Formula; Symmetry; Method; Magnetic moment [μB per atom]
PdPtBe2; I4/mmm; r2SCAN; 0.00
Ca3Al2O6; I4/mmm; r2SCAN; 0.00
Nb9C8S2; P-6m2; PBE; 0.00
FeMgSiO4; Imma; r2SCAN; 0.00
lithium lanthanum arsenide (Li3LaAs2); P-3m1; r2SCAN+rVV10; 0.00
TlFe2S2; I4/mmm; PBEsol; 0.00
lithium thallium tungsten chloride (LiTl2WCl6); Fm-3m; r2SCAN+rVV10; 0.00
MgV4O5; I4/m; r2SCAN; 0.00
CrAgP2Se6; Fdd2; PBE; 0.30
pyrochroite (MnO2H2); P-3m1; PBE; 0.00
CuZn intermetallic; I41/amd; r2SCAN; 0.00
CdS2O7; P1; r2SCANh; 0.00